DFT results

Crystal	Symmetry	Method	Result
inverse spinel Zn2SnO4	Imma, #74	DD-r2SCANH with spin-orbit coupling	Eg^dir − Eg (DD-r2SCANH) 0.00 eV
orthorhombic La4Y26HgN30 (lanthanum yttrium mercury nitride)	Pmmm, #47	r2SCAN	magnetic moment per atom 0.0 μB/atom